β-NiAl was studied in PBEsol+DMFT, where its long-time d-shell moment in the paramagnet (maximum over sites) equals 0.037 μ_B, its largest instantaneous d-shell magnetic moment equals 0.929 μ_B and its m*/m_band equals 1.153.
VZr5C6 (space group C2/m, no. 12) was studied in PBEsol+DMFT, where its long-time d-shell moment in the paramagnet (maximum over sites) equals 0.161 μ_B, its largest instantaneous d-shell magnetic moment equals 1.734 μ_B and its m*/m_band equals 1.080.
Zr2Ti2BiSb (space group I4mm, no. 107) was studied in PBEsol+DMFT, where its long-time d-shell moment in the paramagnet (maximum over sites) equals 0.287 μ_B, its largest instantaneous d-shell magnetic moment equals 1.678 μ_B and its m*/m_band equals 1.254.
ZrW2CrN2 (space group P4mm, no. 99) was studied in PBEsol+DMFT, where its long-time d-shell moment in the paramagnet (maximum over sites) equals 0.048 μ_B, its largest instantaneous d-shell magnetic moment equals 1.818 μ_B and its m*/m_band equals 1.037.
Within PBEsol+DMFT, Pt2NiAl3 (space group P-4m2, no. 115) (pressurized to 16 GPa) is found to have a long-time d-shell moment in the paramagnet (maximum over sites) of 0.111 μ_B, a largest instantaneous d-shell magnetic moment of 1.025 μ_B and a m*/m_band of 1.227.
Within PBEsol+DMFT, Ba2CuO3 (space group Immm) (-2.4% uniaxial strain along [010]) is found to have a long-time d-shell moment in the paramagnet (maximum over sites) of 0.055 μ_B, a largest instantaneous d-shell magnetic moment of 0.693 μ_B and a m*/m_band of 1.221.
BaNb5O8 (space group P4/m, no. 83) was studied in PBEsol+DMFT, where its long-time d-shell moment in the paramagnet (maximum over sites) equals 0.098 μ_B, its largest instantaneous d-shell magnetic moment equals 1.541 μ_B and its m*/m_band equals 1.108.
CoFe7 (space group Fm-3m) was studied in PBEsol+DMFT, where its long-time d-shell moment in the paramagnet (maximum over sites) equals 1.638 μ_B, its largest instantaneous d-shell magnetic moment equals 2.340 μ_B and its m*/m_band equals 3.744.
Within PBEsol+DMFT, B11 TiAu (space group P4/nmm) (+0.8% uniaxial strain along [001]) is found to have a long-time d-shell moment in the paramagnet (maximum over sites) of 0.086 μ_B, a largest instantaneous d-shell magnetic moment of 1.658 μ_B and a m*/m_band of 1.149.
MnCo2Al (space group Fm-3m) (+1.6% biaxial strain in the (110) plane, other dimensions held) was studied in PBEsol+DMFT, where its long-time d-shell moment in the paramagnet (maximum over sites) equals 3.242 μ_B and its largest instantaneous d-shell magnetic moment equals 3.465 μ_B.
Within PBEsol+DMFT, VAu4 (space group C2/m) is found to have a long-time d-shell moment in the paramagnet (maximum over sites) of 2.624 μ_B and a largest instantaneous d-shell magnetic moment of 3.000 μ_B.
Within PBEsol+DMFT, YCuO3 (space group R-3c, no. 167) (under biaxial strain of +0.8% in the (0001) plane) is found to have a long-time d-shell moment in the paramagnet (maximum over sites) of 0.120 μ_B, a largest instantaneous d-shell magnetic moment of 0.948 μ_B and a m*/m_band of 1.339.
double perovskite Ba2FeMoO6 (space group Fm-3m, no. 225) (under biaxial strain of -1.6% in the (110) plane) was studied in PBEsol+DMFT, where its long-time d-shell moment in the paramagnet (maximum over sites) equals 4.726 μ_B and its largest instantaneous d-shell magnetic moment equals 4.753 μ_B.
Within PBEsol+DMFT, D03-ordered Fe3Al (+1.5% [110] uniaxial strain, lateral dimensions fixed) is found to have a long-time d-shell moment in the paramagnet (maximum over sites) of 2.215 μ_B and a largest instantaneous d-shell magnetic moment of 2.543 μ_B.
Mo2FeB2 (space group P4/mbm, no. 127) was studied in PBEsol+DMFT, where its long-time d-shell moment in the paramagnet (maximum over sites) equals 1.490 μ_B and its largest instantaneous d-shell magnetic moment equals 2.141 μ_B.
Within PBEsol+DMFT, HfZrTi2Cr2Ru2 (space group P-4m2, no. 115) is found to have a long-time d-shell moment in the paramagnet (maximum over sites) of 1.489 μ_B, a largest instantaneous d-shell magnetic moment of 2.418 μ_B and a m*/m_band of 2.094.
Within PBEsol+DMFT, Ba4NiBiO8 (space group Cmmm, no. 65) is found to have a long-time d-shell moment in the paramagnet (maximum over sites) of 0.571 μ_B, a largest instantaneous d-shell magnetic moment of 1.307 μ_B and a m*/m_band of 2.196.
Mn2Co4GeSb (space group P4/mmm) was studied in PBEsol+DMFT, where its long-time d-shell moment in the paramagnet (maximum over sites) equals 3.511 μ_B and its largest instantaneous d-shell magnetic moment equals 3.660 μ_B.
ScPdCu3Ni (space group R3m, no. 160) was studied in PBEsol+DMFT, where its long-time d-shell moment in the paramagnet (maximum over sites) equals 0.053 μ_B, its largest instantaneous d-shell magnetic moment equals 0.973 μ_B and its m*/m_band equals 1.126.
Within PBEsol+DMFT, Co2NiPt2 (space group R3m, no. 160) is found to have a long-time d-shell moment in the paramagnet (maximum over sites) of 1.849 μ_B and a largest instantaneous d-shell magnetic moment of 2.005 μ_B.
Within PBEsol+DMFT, MnFe4Co2Pt (space group I4/mmm, no. 139) (keeping the MnFe4Co2Ni lattice) is found to have a long-time d-shell moment in the paramagnet (maximum over sites) of 2.434 μ_B and a largest instantaneous d-shell magnetic moment of 2.964 μ_B.
Ti5WRu4 (space group P4/mmm, no. 123) (pressurized to 4 GPa) was studied in PBEsol+DMFT, where its long-time d-shell moment in the paramagnet (maximum over sites) equals 0.070 μ_B, its largest instantaneous d-shell magnetic moment equals 1.578 μ_B and its m*/m_band equals 1.086.
CrAu2 (space group Pnma, no. 62) (pressurized to 3 GPa) was studied in PBEsol+DMFT, where its long-time d-shell moment in the paramagnet (maximum over sites) equals 4.331 μ_B and its largest instantaneous d-shell magnetic moment equals 4.416 μ_B.
BaVS3 (space group Pm-3m, no. 221) (pressurized to 6 GPa) was studied in PBEsol+DMFT, where its long-time d-shell moment in the paramagnet (maximum over sites) equals 0.376 μ_B, its largest instantaneous d-shell magnetic moment equals 1.830 μ_B and its m*/m_band equals 1.327.
Within PBEsol+DMFT, V4N3 (space group I4/mmm, no. 139) (keeping the Nb4N3 lattice) is found to have a long-time d-shell moment in the paramagnet (maximum over sites) of 1.068 μ_B, a largest instantaneous d-shell magnetic moment of 2.054 μ_B and a m*/m_band of 2.173.
Within PBEsol+DMFT, CaRh2O6 (space group P-31m) (on the lattice of SrRh2O6) is found to have a long-time d-shell moment in the paramagnet (maximum over sites) of 0.612 μ_B, a largest instantaneous d-shell magnetic moment of 1.585 μ_B and a m*/m_band of 1.452.
Within PBEsol+DMFT, RhCo6 (space group C2/m, no. 12) (under biaxial strain of +1% in the (001) plane) is found to have a long-time d-shell moment in the paramagnet (maximum over sites) of 0.912 μ_B, a largest instantaneous d-shell magnetic moment of 1.678 μ_B and a m*/m_band of 2.456.
Within PBEsol+DMFT, SrNiMnGe2 (space group I-4m2, no. 119) (under biaxial strain of -0.5% in the (110) plane) is found to have a long-time d-shell moment in the paramagnet (maximum over sites) of 2.455 μ_B and a largest instantaneous d-shell magnetic moment of 2.938 μ_B.
PdTi (space group Pm-3m) (at 16 GPa) was studied in PBEsol+DMFT, where its long-time d-shell moment in the paramagnet (maximum over sites) equals 0.326 μ_B, its largest instantaneous d-shell magnetic moment equals 1.679 μ_B and its m*/m_band equals 1.269.
HfZrMoSe6 (space group P312, no. 149) was studied in PBEsol+DMFT, where its long-time d-shell moment in the paramagnet (maximum over sites) equals 1.533 μ_B and its largest instantaneous d-shell magnetic moment equals 2.266 μ_B.
Pb3HfTiMnO9 (space group P3m1, no. 156) was studied in PBEsol+DMFT, where its long-time d-shell moment in the paramagnet (maximum over sites) equals 2.923 μ_B and its largest instantaneous d-shell magnetic moment equals 3.125 μ_B.
Hf2Fe7 (space group C2/m, no. 12) (shear strain of +3.38% between the [100] and [010] directions) was studied in PBEsol+DMFT, where its long-time d-shell moment in the paramagnet (maximum over sites) equals 1.526 μ_B, its largest instantaneous d-shell magnetic moment equals 2.252 μ_B and its m*/m_band equals 2.955.